DFT results

InGaZnO<sub>4</sub> (amorphous, low density, 4.75 g/cm³), Zn atom (bonded to 4 O; 2.80 Å from the defect) at interstitial H (charge -1; as a hydroxyl; nearest metals In at 2.5 Å, Zn at 2.6 Å, In at 2.8 Å, Zn at 2.8 Å and Zn at 2.8 Å); LAK on r²SCAN geometries (remark: such values missed their lab check; a learned potential made the glass; metals trap two of the electrons, and in HSE06 such forms are almost never as stable as charge +1; includes a lasting rearrangement of the glass); C_Q (e²qQ/h) of ⁶⁷Zn: -16.7 MHz